Calculated properties

Calculations on the reaction Si-CH3 + NH3 → Si-NH2 + CH4 of one molecule with one Si-CH3 bond in organosilicate glass (SiCOH) with CH3/Si = 1 (Si22C22O33H66 model) (at one 1.85 Å bond picked as typical, with the attacked Si bonded to 3 O and 1 C, and the leaving C to 3 H and 1 Si at angles of 110°, 111° and 112° to the bond) with PBE0-D3(BJ) on r²SCAN+rVV10 geometries (remark: the same calculation in r2SCAN+rVV10 missed its lab check on reaction energies; the glass is a bond-switching model) yield a final-state energy relative to the free reactant molecule and pristine glass (by-product in the gas phase, negative if exoergic) of -0.65 eV.